Formula & Space group & Theory & Hole conductivity effective mass (directional harmonic mean) [m0] \\
\hline
monoclinic Cs3RbAu2P2 & Pm & PBEsol+U & 0.898 \\